DFT results

Crystal, Space group, System, Method, Workfunction [eV]
La2YSc (11-20), R3m, 5.3 Å thick film, DFT-PBEsol, 2.9
La2InGa (1 1 0), Fm-3m, 8.1 Å thick film, r²SCAN+D3(BJ)-ATM, 3.4
TiMo (0 1 0), Pmmn, 6.7 Å thick film, DFT-PBEsol, 4.6
Mo4GaGeC2 (11-20), P-6m2, 7.7 Å thick film, DFT-PBEsol, 4.3
SrAg3Ga2 (1 1 0), C2/m, 8.2 Å thick film, HSEsol, 3.3
LaN2 (0 1 0), C2/c, 4.1 Å thick film, DFT-HSE06, 2.3
Ba2ScO4 (0 0 1), I4/mmm, 6.6 Å thick film, DFT-HSE06, 4.6
Y2InN (0 0 1), Cmcm, 7.2 Å thick film, DFT-HSE06, 3.0